Ca5Pd2 (C2/c) by DFT-r2SCAN -> plasma frequency 2.73 eV, rms Fermi velocity 3.81 ×10⁵ m/s, resistivity times mean free path 27.1 ×10⁻¹⁶ Ω m², lowest plasma frequency 2.36 eV, highest plasma frequency 3.08 eV, resistivity times mean free path along best axis 22.6 ×10⁻¹⁶ Ω m²
Ag1 La1 Te2 (P21/c) by r²SCAN+rVV10 -> energy above hull 90 meV/atom, cohesive energy 4.24 eV/atom, density 6.20 g/cm³, formation energy with spin-orbit coupling -1.134 eV/atom
Au4 Ba3 La1 (P4/mmm) by DFT-r2SCAN -> elastic constant (C11) 68.0 GPa, elastic constant (C12) 31.3 GPa, elastic constant (C13) 28.4 GPa, elastic constant (C33) 71.0 GPa, elastic constant (C44) 13.3 GPa, elastic constant (C66) 17.4 GPa
Fe1 Hf9 W4 (P63/mmc) by DFT-r2SCAN -> states at the Fermi level per eV per atom of its element (Hf 5d) 0.74, states at the Fermi level per eV per atom of its element (W 5d) 0.75, states at the Fermi level per eV per atom of its element (Fe 3d) 0.99